Computed values

Mg3PdGa (space group #6) by r2SCAN meta-GGA -> reflectance at 450 nm 72 %, reflectance at 550 nm 73 %, reflectance at 633 nm 73 %, reflectance at 650 nm 72 %
Ti5Ru4Ga (space group #123) by r2SCAN meta-GGA -> reflectance at 450 nm 59 %, reflectance at 550 nm 58 %, reflectance at 633 nm 57 %, reflectance at 650 nm 57 %
TiFePd4 (space group Cmmm) by r2SCAN meta-GGA -> reflectance at 450 nm 64 %, reflectance at 550 nm 59 %, reflectance at 633 nm 61 %, reflectance at 650 nm 61 %
Sc6InBi (space group #123) by r2SCAN meta-GGA -> reflectance at 450 nm 40 %, reflectance at 550 nm 43 %, reflectance at 633 nm 48 %, reflectance at 650 nm 48 %
Er2Au (space group Pnma) by r2SCAN meta-GGA -> reflectance at 450 nm 46 %, reflectance at 550 nm 52 %, reflectance at 633 nm 54 %, reflectance at 650 nm 54 %
Ba2Ag2Al (space group C2/c) by r2SCAN meta-GGA -> reflectance at 450 nm 49 %, reflectance at 550 nm 63 %, reflectance at 633 nm 64 %, reflectance at 650 nm 64 %
BaMg3Sn2 (space group #12) by r2SCAN meta-GGA -> reflectance at 450 nm 55 %, reflectance at 550 nm 54 %, reflectance at 633 nm 54 %, reflectance at 650 nm 53 %
Y5AgZn2 (space group #140) by r2SCAN meta-GGA -> reflectance at 450 nm 48 %, reflectance at 550 nm 60 %, reflectance at 633 nm 65 %, reflectance at 650 nm 66 %
Ag9InGa2 (space group P4/mmm) by r2SCAN meta-GGA -> reflectance at 450 nm 65 %, reflectance at 550 nm 89 %, reflectance at 633 nm 90 %, reflectance at 650 nm 90 %
Ba3Pd8Ag (space group #160) by r2SCAN meta-GGA -> reflectance at 450 nm 45 %, reflectance at 550 nm 49 %, reflectance at 633 nm 47 %, reflectance at 650 nm 48 %
Sc3GaAl2 (space group #123) by r2SCAN meta-GGA -> reflectance at 450 nm 54 %, reflectance at 550 nm 60 %, reflectance at 633 nm 61 %, reflectance at 650 nm 61 %
Pt3ZnAl2 (space group #123) by r2SCAN meta-GGA -> reflectance at 450 nm 46 %, reflectance at 550 nm 45 %, reflectance at 633 nm 52 %, reflectance at 650 nm 54 %
CoBe5 (space group #216) by r2SCAN meta-GGA -> reflectance at 450 nm 43 %, reflectance at 550 nm 49 %, reflectance at 633 nm 44 %, reflectance at 650 nm 44 %
Y2ScCu2 (space group P4/mbm) by r2SCAN meta-GGA -> reflectance at 450 nm 34 %, reflectance at 550 nm 55 %, reflectance at 633 nm 63 %, reflectance at 650 nm 64 %
SrAu3Sn3 (space group #59) by r2SCAN meta-GGA -> reflectance at 450 nm 66 %, reflectance at 550 nm 63 %, reflectance at 633 nm 64 %, reflectance at 650 nm 65 %
Cu3ZrSe4 (space group #38) by r2SCAN meta-GGA -> reflectance at 450 nm 32 %, reflectance at 550 nm 40 %, reflectance at 633 nm 39 %, reflectance at 650 nm 38 %
ordered Hf0.5Zr0.5Cu3 (space group #148) by r2SCAN meta-GGA -> reflectance at 450 nm 50 %, reflectance at 550 nm 53 %, reflectance at 633 nm 53 %, reflectance at 650 nm 53 %
AgAu5Zn2 (space group #71) by r2SCAN meta-GGA -> reflectance at 450 nm 59 %, reflectance at 550 nm 74 %, reflectance at 633 nm 78 %, reflectance at 650 nm 77 %
Mo3MnB4 (space group Pmm2) by r2SCAN meta-GGA -> reflectance at 450 nm 49 %, reflectance at 550 nm 56 %, reflectance at 633 nm 57 %, reflectance at 650 nm 58 %
In2Te3 (space group #12) by r²SCAN+rVV10 -> reflectance at 450 nm 45 %, reflectance at 550 nm 42 %, reflectance at 633 nm 39 %, reflectance at 650 nm 39 %
Zr2AuGa (space group #123) by r2SCAN meta-GGA -> reflectance at 450 nm 44 %, reflectance at 550 nm 45 %, reflectance at 633 nm 54 %, reflectance at 650 nm 55 %
SrMg2ZnGa (space group #107) by r2SCAN meta-GGA -> reflectance at 450 nm 56 %, reflectance at 550 nm 67 %, reflectance at 633 nm 69 %, reflectance at 650 nm 70 %
NiSbTe (space group P21/c) by r2SCAN meta-GGA -> reflectance at 450 nm 57 %, reflectance at 550 nm 57 %, reflectance at 633 nm 56 %, reflectance at 650 nm 56 %
RuIr2Zn (space group #123) by r2SCAN meta-GGA -> reflectance at 450 nm 68 %, reflectance at 550 nm 64 %, reflectance at 633 nm 67 %, reflectance at 650 nm 68 %
LaCu4Ga (space group Cmmm) by r2SCAN meta-GGA -> reflectance at 450 nm 45 %, reflectance at 550 nm 52 %, reflectance at 633 nm 68 %, reflectance at 650 nm 70 %
Cu2NiS4 (space group #74) by r2SCAN meta-GGA -> reflectance at 450 nm 48 %, reflectance at 550 nm 53 %, reflectance at 633 nm 53 %, reflectance at 650 nm 53 %
Ti2MnCoIr2Ga2 (space group #115) by r2SCAN meta-GGA -> reflectance at 450 nm 50 %, reflectance at 550 nm 46 %, reflectance at 633 nm 44 %, reflectance at 650 nm 45 %
BaCaPd (space group #11) by r2SCAN meta-GGA -> reflectance at 450 nm 36 %, reflectance at 550 nm 51 %, reflectance at 633 nm 53 %, reflectance at 650 nm 55 %
Ba4Pd3In (space group #25) by r2SCAN meta-GGA -> reflectance at 450 nm 41 %, reflectance at 550 nm 41 %, reflectance at 633 nm 46 %, reflectance at 650 nm 46 %
Sc4IrZnGa2 (space group #166) by r2SCAN meta-GGA -> reflectance at 450 nm 46 %, reflectance at 550 nm 48 %, reflectance at 633 nm 49 %, reflectance at 650 nm 50 %
Cr4MnAl (space group P4/mmm) by r2SCAN meta-GGA -> reflectance at 450 nm 48 %, reflectance at 550 nm 47 %, reflectance at 633 nm 48 %, reflectance at 650 nm 49 %
SrAg5In (space group I-4m2) by r2SCAN meta-GGA -> reflectance at 450 nm 63 %, reflectance at 550 nm 71 %, reflectance at 633 nm 79 %, reflectance at 650 nm 80 %